r²SCAN-D4/SMD//B3LYP-D4 predicts that Si-Si oxidation in Si(SiH₃)F₂-SiH₃ (Si cluster model) by aqueous H₂O₂ + HF (microsolvated by 3 additional waters, 1 M etchant with its components preassociated, oxidation via a stepwise route) (remark: this method missed its lab check; the change with temperature is unreliable) has a lg(k/s⁻¹) per bond from Eyring theory at 80 °C and c(preassociated etchant) = 1 mol/L of 7.2.
r²SCAN+rVV10 predicts that the reaction Mg-O + H2O → Mg-OH + H-O of one molecule with one Mg-O bond in non-crystalline MgAl₂O₄ (at one 2.08 Å bond picked as typical, with the attacked Mg bonded to 5 O, and the leaving O to 1 Al and 3 Mg at angles of 89°, 109° and 128° to the bond, at the transition state) (remark: a learned potential made the glass; other bonds change too) has an imaginary frequency ν‡ with the rest of the glass network frozen of 120 cm^-1, an internuclear distance r between the attacked magnesium and the leaving oxygen of 3.01 Å, a r(Mg_attacked–O_molecule) of 2.05 Å, a distance of the transferred hydrogen atom from the molecule's oxygen atom of 1.23 Å and a distance d(O–H) between the leaving and transferred atoms of 1.18 Å.
scalar-relativistic r²SCAN predicts that the Ca + Cs system (two neutral atoms in free space) (lowest-energy electronic state found) has an excitation energy from the lowest to the next electron configuration found at 0.3 Å of 0.97 eV, an excitation energy from the lowest to the next electron configuration found at 0.6 Å of 0.58 eV, an excitation energy from the lowest to the next electron configuration found at 0.9 Å of 0.54 eV, an excitation energy from the lowest to the next electron configuration found at 1 Å of 0.38 eV, an excitation energy from the lowest to the next electron configuration found at 1.1 Å of 0.86 eV and an excitation energy from the lowest to the next electron configuration found at 1.2 Å of 0.05 eV.
rev-vdW-DF2 gives the band of the symmetric C-H stretch of CH3 bonded to N (one mode per cell) at the reacting site after the step SiMe3(NMe2) → SiMe3* + NMe2* on bare monoclinic HfO2(-111) (1.3 nm² cell) (remark: not checked against measurements; the product may have lower forms) an IR band intensity per simulation cell (electric field along the surface normal) of 12 km/mol.
r²SCAN predicts that the Σ5 (310)[001] symmetric tilt coincidence-site-lattice boundary in CsCl-type RhAl with P occupying the Al site (solute on the Al site 0.2 Å away from the interface plane, boundary area of 0.84 nm² per solute atom) (remark: not checked against measurements; the solute relaxes over 1 Å off that site) has a solute binding energy relative to a substitutional site in bulk RhAl, negative if bound of -1.66 eV.
ωB97X-D3(BJ) predicts that gaseous Rh(thd)⁻ (doublet, anion of: (2,2,6,6-tetramethyl-3,5-heptanedionato)rhodium) (remark: a ground state's spin is unsure) has a Rh–O interatomic distance (central atom to ligand) of 2.164 Å and an O–Rh–O angle of 90 deg.
ωB97X-D3(BJ) gives the transition state for gas-phase ligand exchange between IrF₆ and Al(CH₃)₃ to give Ir(CH₃)F₅ and Al(CH₃)₂F (quartet path, step 2 of 2) an Al–F distance (bond formed in the reaction) of 1.77 Å and an aluminum-fluorine bond order from Mayer analysis for the bond that the reaction forms of 0.68.
ωB97M-V//ωB97X-D3(BJ) gives gaseous ZrCl3(OMe2) (name: trichloro(dimethyl ether)zirconium) (remark: not checked against measurements; a ground state's spin is unsure; spin-contaminated) an EA_adiab of 0.79 eV.
r²SCAN + harmonic transition-state theory gives interstitial F diffusion in nickel monosilicide (space group Pnma, orthorhombic) (kick-out path with F replacing lattice Si, fastest axis [010], HF and H₂ partial pressures of 1 bar each, dilute limit, compound formation neglected) (remark: not checked against measurements) a log₁₀ of the permeability Φ (atoms m⁻¹ s⁻¹) at 100 °C of -36.3, a log₁₀ of the permeability Φ (atoms m⁻¹ s⁻¹) at 400 °C of -12.2 and a log₁₀ of the permeability Φ (atoms m⁻¹ s⁻¹) at 800 °C of -0.9.
r²SCAN predicts that Si migration by the vacancy mechanism in Mo2N (space group I41/amd) (on Mo's site, paired with a vacancy of Mo) has a q_Bader(Si) at the transition state of 0.71 e, a μ(Si) at the transition state of 0.0 μ_B, a defect relaxation volume in the saddle-point configuration of 3.1 Å^3 and a nearest silicon-nitrogen distance at the transition state of 1.78 Å.
transition-state theory on RPBE//r²SCAN+rVV10 gives the ligand transfer O* + COCl2 → O-COCl* + Cl*, which hands Cl to a top Al atom (originally bonded to 3 O) on unmodified α-Al₂O₃(0001) surface (in-plane supercell area: 1.37 nm2) (remark: not checked against measurements; the barrier may be largely the molecule's release from another site) a log10 r (r in s⁻¹ per free site) from the gas phase at 1 Torr, 150 °C of -7.1, a log10 r (r in s⁻¹ per free site) from the gas phase at 1 Torr, 250 °C of -5.6, a log10 r (r in s⁻¹ per free site) from the gas phase at 1 Torr, 350 °C of -4.5, a log10(k/s⁻¹) from the adsorbed state at 150 °C of 2.5, a log10(k/s⁻¹) from the adsorbed state at 250 °C of 4.5 and a log10(k/s⁻¹) from the adsorbed state at 350 °C of 5.8.
PBE0-D3(BJ)/SMD//B3LYP-D4 with no outer waters predicts that the aqueous conversion of [Ni(C8H4O4)(H2O)5] (octahedral, triplet, ligand bound by 1 carboxyl O) to [Ni(C8H4O4)(H2O)4] (octahedral, triplet, ligand bound by 2 carboxyl O) (balanced by liquid water; ligand, in any protonation state: phthalate) (remark: not checked against measurements) has a standard Gibbs free energy change at 25 °C of 8.3 kJ/mol.
LAK on r²SCAN geometries gives an In atom (neighbours O at 2.04, 2.11, 2.15, 2.18 and 2.22 Å; nearest metal Ga at 2.94 Å; 4.61 Å from the defect) at an O vacancy (charge +1; the missing O was bonded to 1 In and 2 Ga; nearest metals Ga at 1.7 Å, In at 2.2 Å, Ga at 2.7 Å, In at 3.4 Å and Ga at 3.4 Å) in amorphous phase of In-Ga-Zn-O with 1:4:1 cation stoichiometry (remark: a learned potential made the glass; this form is never the stable one in HSE06) a site-projected s spin magnetisation (PAW sphere) of 0.007 electrons, an on-site p spin magnetisation within the PAW radius of 0.005 electrons and a d contribution to the atomic spin moment inside the PAW sphere of 0.002 electrons.
harmonic transition-state theory on optB88-vdW//rev-vdW-DF2 predicts that the reaction Ti(CH3CH(CH3)O)* → Ti* + CH3CH(CH3)O* on Si-terminated C49-TiSi2(021) (axes a < c < b) (remark: the same calculation in rev-vdW-DF2 missed its lab check on barriers; the saddle has no imaginary mode on a rigid slab) has a log10(k_1/s⁻¹), forward step, T = 200 °C of -4.9, a log10(k_1/s⁻¹), forward step, T = 300 °C of -2.0, a log10(k_1/s⁻¹), forward step, T = 400 °C of 0.1 and a log10(k_rev/s⁻¹) at 300 °C, per site at unit coverages of 2.9.
HSE06 gives interstitial H adjacent to F at the O position in disilicon dinitride oxide (space group Cmc2₁, orthorhombic) (charge -1, spin 1/2, about Cs symmetry, nucleus: N with 3 Si at 1.71 to 1.81 Å, 1.81 Å from the atom with the most spin, mean of 2 alike) (remark: this charge is never the stable one) an a_iso(¹⁴N) of 5.24 MHz, a ¹⁴N anisotropic hyperfine constant b (A∥ = a + 2b) of 1.11 MHz, a ¹⁴N quadrupole coupling constant e²qQ/h of -2.35 MHz, an EFG asymmetry (V_xx − V_yy)/V_zz of 0.17, a N↑ − N↓ in the atom's Voronoi cell of 0.027 electrons and a l = 0 projected spin population in the atom's PAW sphere of 0.002 electrons.
RPBE predicts that interstitial H in fcc copper (ground-state configuration along the migration path) (remark: the same calculation in PBEsol missed its lab check) has an elastic dipole P, with P_ij = P δ_ij (positive for expansion of the host) of 2.1 eV.
HSE06 on r²SCAN geometries predicts that the recoil ejection of SiF from the surface of Si0.5Ge0.5(100)-(2×1), with one H on each dimer atom, then modified (H replaced by F: 1.6 per nm²) (entire SiF fragment knocked perpendicularly away from the surface, initially held by 3 Si–Ge bonds with its Si atom 1.53 Å lower than the highest atom, lateral cell area 1.22 nm², 0 K) (remark: not checked against measurements) has an unrelaxed removal energy of neutral SiF (all atoms fixed) of 5.92 eV.
r²SCAN predicts that a free-standing 0.58 nm diameter [110] nanowire of WSi2 (space group I4/mmm) (9 atoms per repeat, as W3Si6) (remark: not checked against measurements; partly reconstructed from the ideal cut; magnetic here, unlike the bulk, perhaps spuriously) has an excess energy with respect to bulk at 0 K of 1.270 eV per atom and a (E − E_bulk)/A at 0 K (A the nominal surface area) of 2.20 J m-2.
rev-vdW-DF2 gives star-C4 adsorbed on Mo(321) (star-C4: three bare carbon atoms around a fourth) (remark: this method missed its lab check) a formation energy w.r.t. CH₄(g) + H₂(g) of 5.39 eV.
HSE06 predicts that N-decorated O vacancy near the interface of amorphous Al₂O₃ on amorphous InGa₃Zn₂O₈ (0.7 Å into the a-Al₂O₃ from interface 1) (remark: one site in one model; a lower structure may be missing; includes a wider rearrangement of the stack; not checked against measurements) has a passivation energy with respect to molecular N₂ for E_F at midgap of amorphous InGa₃Zn₂O₈ (exothermic < 0) of 3.28 eV and a ΔE of the reaction defect + NH₃ → passivated defect + 3/2 H₂ at E_F = midgap of amorphous InGa₃Zn₂O₈ (ΔE < 0 exothermic) of 4.39 eV.
HSE06-D3(BJ)//r²SCAN+rVV10 with a CCSD(T) cluster correction predicts that the etch step (*Si)(*SiH)2Si(OH) + H2O(g) → (*SiH)2Si(OH)2 + *SiH (H2O breaking the Si-Si back bond) on H/Si(110) at a coverage of one H on every top-layer Si atom (lateral cell size: 1.25 nm²) (remark: not checked against measurements) has an adsorption energy E_ads before reaction (negative = exothermic) of -0.33 eV and a reaction energy ΔE_r (product relative to isolated reactants) of -0.46 eV.
r²SCAN+rVV10 gives the TiN(100) surface carrying 8.4 adsorbed fluorine atoms per nm², with no adsorbates beforehand (in-plane supercell area: 0.71 nm2) a work function Φ of 6.61 eV and a ΔWF vs. unmodified surface of 3.81 eV.
r²SCAN+rVV10 gives the reaction Si-N + NH3 → Si-NH2 + H-N of one molecule with one Si-N bond in SiN:H (amorphous, H content 20 at.%, model Si₄₄N₆₂H₂₆) (single typical site: bond length 1.75 Å, Si under attack with 4 N neighbors, departing N with 3 Si neighbors and angles to the bond of 116° and 125°) (remark: the glass is a bond-switching model; the attacked bond doesn't fully break) a computed zone-centre energy gap of the cell at the reaction's saddle point of 4.35 eV and a computed cell bandgap at the Γ point after the reaction of 4.13 eV.
PBE0-D3(BJ)//ωB97X-D3(BJ) gives H⁻ production by DEA to gas-phase CH₂FCH₂ with CH₂FCH as the neutral fragment (parent molecule: 2-fluoroethyl radical) (remark: not checked against measurements; a ground state's spin is unsure) a thermochemical threshold E_th(0 K) of 3.95 eV.
LAK on r²SCAN geometries predicts that an O atom (bonded to 2 In, 1 Ga and 1 Zn at 1.91 to 2.30 Å) in amorphous phase of In-Ga-Zn-O with 2:2:1 cation stoichiometry (no defects, quench #2) (remark: such values missed their lab check; a learned potential made the glass) has a ¹⁷O C_Q of -4.26 MHz.
r²SCAN-D4//ωB97X-D3(BJ) predicts that the gas-phase ion-pair formation e⁻ + GeMe2Cl → GeMe2⁺ + Cl⁻ + e⁻ (remark: not checked against measurements) has a thermochemical threshold E_th(0 K) of 7.51 eV.
RPBE gives interstitial N diffusion in nickel (space group Fm3̄m, cubic) (path: the lowest for long-range travel) a migration barrier of 1.25 eV.
RPBE on rescaled rev-vdW-DF2 geometries predicts that the Al-terminated θ-CuAl₂(001) surface with one Al atom at 2.3 Å depth replaced by Zr (remark: the same calculation in rev-vdW-DF2 missed its lab check on pure metals) has a ΔE_sub (Zr from Zr(s), Al to Al(s)) of -0.27 eV and an energy of the impurity at this site relative to the same kind of site 4.7 Å deep (negative means more stable here) of 0.25 eV.
ωB97M-V//ωB97X-D3(BJ) gives the post-reaction complex of the silylation RhCl₃ + SiH₄ → Rh(SiH₃)Cl₂ + HCl in the gas phase (calculated as a singlet) (remark: not checked against measurements; a ground state's spin is unsure) an enthalpy minus the summed enthalpies of the isolated reactants, all at 298 K of -151.5 kJ/mol.
DLPNO-CCSD(T)/CBS//B3LYP-D4 plus ωB97M-V/SMD solvation with no outer waters predicts that the aqueous equilibrium [Ga(H2O)6]³⁺ + NH3 ⇌ [Ga(NH3)(H2O)5]³⁺ + H2O (remark: the same calculation in ωB97M-V/SMD missed its lab check; the method's mean absolute error on like measurements is 9.5 log units) has a base-10 logarithm of the binding constant K at 25 °C of 8.1.
PBEsol gives a free-standing 2.97 nm thick (0001) film of Co (space group P63/mmc) (15 atomic layers, 300 K, current along [11-20], by projection on atomic spheres) a proportion of the total ballistic conductance G_bal in atomic plane 7, counting from the top of 6.6 % and a proportion of the total ballistic conductance G_bal in atomic plane 8, counting from the top of 6.6 %.
B3LYP-D4/C-PCM predicts that the aqueous cleavage of the Hf-O bond of Hf(OH)3-OAl(OH)2(H2O) (a cluster model of doped or mixed HfO2) by acid hydrolysis with H3O⁺ (with 3 extra water molecules treated explicitly, 1 mol L⁻¹ etchant, via hydrolysis) (remark: this method missed its lab check; the metal has fewer neighbors than in many solids, so may react far more easily than its film; the metal may hold too few waters; ωB97M-V's barriers on metals are below measured ones; forms with a further bridge, which can be much lower, were left out) has a Gibbs free energy rise ΔG (25 °C, between the two barrier-defining points of ωB97M-V) of 57.4 kJ/mol.